bare Ru(0001) surface, bis(ethylcyclopentadienyl)ruthenium adsorbed on a full inhibitor layer of acetic acid (bound by AcOH → C2H3O2* + ½ H2; 7.6 per nm²), in-plane cell area 1.57 nm² by r2SCAN+rVV10 -> shortest distance from the molecule's H to an inhibitor's H 2.17 Å, height of the precursor's Ru above the undisturbed layer's top heavy atom 4.9 Å, net Bader charge of the adsorbed molecule 0.01 e
clean (100)-oriented TiN surface, tetrakis(dimethylamido)zirconium adsorbed on a full inhibitor layer of butanethiol (bound by BuSH → C4H9S* + ½ H2; 5.6 per nm²), in-plane cell area 1.78 nm² by r2SCAN+rVV10 (remark: the reference layer relaxed to a lower form) -> shortest distance from the molecule's H to an inhibitor's H 2.24 Å, height of the precursor's Zr above the undisturbed layer's top heavy atom 4.1 Å, net Bader charge of the adsorbed molecule 0.01 e
amorphous Al2O3 with 7.2 OH per nm², bis(ethylbenzene)molybdenum adsorbed on a full inhibitor layer of butylphosphonic acid (bound by BuPO3H2 + OH* → PC4H10O3* + H2O; 5.4 per nm²), less one molecule per cell,, 1.11 nm² cell by r2SCAN+rVV10 (remark: crowded by its periodic images; one patch of a glass that a learned potential made; the reference layer relaxed to a lower form; the slab has a lower form) -> shortest distance from the molecule's H to an inhibitor's H 2.14 Å, height of the precursor's Mo above the undisturbed layer's top heavy atom 0.0 Å, net Bader charge of the adsorbed molecule 0.03 e
bare W(110) surface, bis(ethylcyclopentadienyl)ruthenium adsorbed on a full inhibitor layer of bis(dimethylamino)dimethylsilane (bound by SiMe2(NMe2)2 → SiC4H12N* + C2H6N*; 1.3 per nm²), in-plane cell area 1.48 nm² by r2SCAN+rVV10 -> shortest distance from the molecule's H to an inhibitor's H 2.09 Å, height of the precursor's Ru above the undisturbed layer's top heavy atom 2.7 Å, net Bader charge of the adsorbed molecule -0.01 e